First-principles data

Task: estimate the r²SCAN result for AlIn₂Y₂N₅ (R3̄m) (+1.5% shear strain between [0001] and [11-20]).
Answer: mean nearest-neighbour distance 2.287 angstrom, shortest bond length from Al to its first coordination sphere 2.192 angstrom and longest center-to-vertex distance in the Al coordination polyhedron 2.230 angstrom